a-Hf0.8Ge0.2O2 deposited on Si | dielectric-dependent PBE0 (remark: a learned potential made the glass; this method failed its lab check) | computed insulator gap: 6.070 eV
amorphous Ca0.7Al0.3O0.99N0.11 on GaN | dielectric-dependent PBE0 (remark: a learned potential made the glass) | computed insulator gap: 4.635 eV
a-Ta0.8Zr0.2O2.4 deposited on InAs | dielectric-dependent PBE0 (remark: a learned potential made the glass; this method failed its lab check) | computed insulator gap: 5.563 eV
a-Hf0.6Sc0.4O1.8 deposited on Si | dielectric-dependent PBE0 (remark: a learned potential made the glass; this method failed its lab check) | computed insulator gap: 6.074 eV
amorphous Hf0.6Be0.4O1.6 on GaN | dielectric-dependent PBE0 (remark: a learned potential made the glass) | computed insulator gap: 6.321 eV
a-B0.6Sc0.4O1.5 deposited on 1L WSe2 | dielectric-dependent PBE0 (remark: a learned potential made the glass; this method failed its lab check) | computed insulator gap: 7.759 eV
a-Sc0.6Ga0.4O1.5 deposited on 1L WSe2 | dielectric-dependent PBE0 (remark: a learned potential made the glass; this method failed its lab check) | computed insulator gap: 5.424 eV
amorphous Al0.8In0.2O1.5 on 4H-SiC | dielectric-dependent PBE0 (remark: a learned potential made the glass) | computed insulator gap: 5.574 eV